CuPN2 in I-42d, No. 122, -2.4% biaxial strain in (110), no Poisson relaxation | DFT (r2SCAN) | average nearest-neighbor distance 1.730 Å | shortest bond length from P to its first coordination sphere 1.628 Å | largest P–ligand distance in the first coordination shell 1.631 Å
Ba3Bi2 in P-3m1, No. 164, constrained to the Sr3Bi2 lattice | DFT (PBEsol) | average nearest-neighbor distance 3.381 Å | average Ba-site bond length (first coordination sphere) 3.773 Å